Computed values

Compound & Space group & System & Functional & Calculated minimum direct band gap [eV] \\
\hline
AuCN (gold(I) cyanide) & R3m & - & DD-PBE0 & 4.634 \\
Ba$_2$Sc$_2$O$_5$ & P4/mmm & pressure: 6 GPa & revPBE0 & 3.864 \\